Computed values

crystal; symmetry; case; functional; remark; electron affinity (EA) [eV]; measured
ordered Sn0.4Ge0.6Se0.4Te0.6; R3m, no. 160; (11-20) surface, 6.3 Å slab; HISS; -; 4.17; -
Rb2YScS4 (rubidium yttrium scandium sulfide); -; (11-20)-oriented film, ~8 Å thick; r2SCAN; -; 2.09; -
ScCuSe2 (scandium copper selenide); P3m1, no. 156; (11-20) surface, 15.5 Å slab; r2SCAN+SOC; -; 3.86; -
MgLa2SnO6 (magnesium lanthanum tin oxide); R-3, no. 148; (11-20) surface, 11.4 Å slab; HSE06; -; 2.56; -
ordered CdSe0.5Te0.5; Cm, no. 8; (010) surface, 8.9 Å slab; PBEsol; -; 4.05; -
Ca2CdSb2; Cmc21; (100) surface, 9.2 Å film; r2SCAN; -; 3.18; -
LaCuO3 (lanthanum copper oxide); Pbcm, no. 57; (110) surface, 7.6 Å slab; vdW-DF3-opt2; -; 3.82; -
CdInSbSe; -; (11-20)-oriented film, about 9 Å thick, orientation given in the ordered crystal's axes, with arsenic in place of the outermost antimony; r2SCAN; -; 4.04; -
LiCaCoH6 (lithium calcium cobalt hydride); F-43m, no. 216; (110) surface, 9.4 Å slab; vdW-DF-C09; -; 2.89; -
ordered Ba0.5Sr0.5Se0.5Te0.5; R3m, no. 160; (11-20) surface, 7.0 Å slab; HSE06; -; 2.30; -
KSnFBr2; P21/m; sheet, 1 layer; rVV10; -; 3.00; -
calcium pyrotantalate (Ca2Ta2O7); C2/m, no. 12; (110) surface, 5.4 Å slab; HSE06; -; 2.42; -
ordered In0.2Ga0.2Al0.6P; Imm2, no. 44; (010) surface, 7.8 Å slab; HSE06; -; 4.03; -
Al2Si2O7; -; (010) film, about 12 Å thick (on the ordered crystal's own axes); r2SCAN; -; 2.44; -
B-tantalum pentoxide; -; (110) surface, 9.1 Å slab; PBEsol; -; 3.63; Ta2O5 (phase not stated): electron affinity 3.3 eV
Cd3Zn2S5; -; (100) film, about 8 Å thick ({110} on the underlying cubic axes), with O for the outermost S; HSE06; -; 4.06; -
CaHSBr; P63mc, no. 186; (11-20) surface, 6.5 Å slab; r2SCAN; -; 1.70; -
Ga3Al2PAs4; Cm; (010) surface, 8.0 Å film; TM; -; 4.12; -
ceria (CeO2); Fm-3m, no. 225; (110) surface, 9.5 Å slab; HSE06; -; 2.45; CeO2 (Fm-3m): electron affinity 4 eV (from conduction band minimum versus vacuum)
RaGaAs; P3m1; (11-20) surface, 13.1 Å film; HSE06; -; 2.63; -
wolframite-type GaTaO4; P2/c; (010) surface, 5.6 Å film; SOGGA; doubtful: the cells may differ in a second way, such as a distortion that only some of them made, so their differences needn't come from the stated change; 3.73; -
Ga2SiS; I-42d, no. 122; (110) surface, 7.8 Å slab; PBEsol+D3(BJ); -; 4.04; -
Li3BrI2; Imm2, no. 44; (010) surface, 13.1 Å slab; r2SCAN+rVV10; -; 2.04; -
MoSi2O6; C2/c, no. 15; (001) surface, 9.7 Å slab; SCAN+rVV10; -; 6.67; -